Computed values

wurtzite GaP (P6$_3$mc) (biaxially strained by +3% in the (0001) plane, cell otherwise fixed) was studied in PBE+D2, where its strain energy per atom equals 22.79 meV per atom and its avg. in-plane stress (+ = tension) equals 5.689 GPa.
Within PBE+D3(BJ), Se (P3$_1$21) (+1.5% (0001) biaxial strain) is found to have a strain energy per atom of 0.843 meV per atom and an avg. in-plane stress (+ = tension) of 0.415 GPa.
intermetallic Fe$_2$CoNi (Pmmm) (biaxially strained by +2% in the (001) plane, cell otherwise fixed) was studied in DFT (LDA) (remark: doubtful), where its strain energy per atom equals 13.53 meV per atom.
ordered In$_{0.5}$Ga$_{0.5}$P (Pmn2$_1$) (biaxially strained by -2.25% in the (001) plane, cell otherwise fixed) was studied in DFT (PBE), where its strain energy per atom equals 11.88 meV per atom and its avg. in-plane stress (+ = tension) equals -3.781 GPa.